Simulation summary

According to GGA-PBE, a WC-type NbN(11-20) slab (4.4 Å film) has a surface energy γ of 2.88 J/m2. At the r2SCAN+rVV10 level, the (10-10) surface of MoRuP in P-62m (21.0 Å film) shows a DOS near E_F (about ±0.2 eV) of 0.869 states/eV per atom. At the mBJ level, a neutral oxygen monovacancy (V_O) in SrSiO3 in Pm-3m (40-atom cell) shows a calculated largest gap near E_F of 2.034 eV and a calculated energy of the lowest unoccupied state relative to the highest occupied state of 2.034 eV. According to r²SCAN, a Zn3Mg4O7(001) slab in C2/m (13.4 Å film) has an electron affinity χ of 3.27 eV.